Computed values

r²SCAN+rVV10 run on (010)-oriented TaNiGe surface [Pnma], thickness t = 3.7 Å finished: work function Φ = 4.58 eV
CAM-B3LYP+SOC run on ZnSiO3 [Ibam], Pt substitutional on Zn (Pt_Zn), substituted fraction x = 1/8 finished: computed maximum gap around the Fermi energy = 7.012 eV, computed occupied-unoccupied gap = 7.012 eV
PBEsol run on Rb2KCoH6 [Fm-3m] (remark: without LO-TO splitting) finished: top zone-centre optical mode = 1808 1/cm
N12 run on (001)-oriented Ta6W5Ru surface [Immm], thickness t = 13.6 Å finished: work function Φ = 4.45 eV
PET-MAD-S 1.6 (machine-learned potential) run on Sc3In3AlN7 [R3m], Hf substituting for Sc (site 1 of 3), 1 in 9 finished: substitution energy E_sub = -0.25 eV
r²SCAN run on Mg2ZnO3 [Cmmm], (010) surface, 19.1 Å film finished: ionization potential = 4.52 eV
r²SCAN+SOC run on Hf6Al2N [Fm-3m], (111) surface, 5.0 Å film finished: work function Φ = 4.30 eV
HSE06 run on (100)-oriented K3H2F surface [Immm], thickness t = 3.9 Å finished: computed smallest valence-to-conduction band gap at the same k-point = 3.875 eV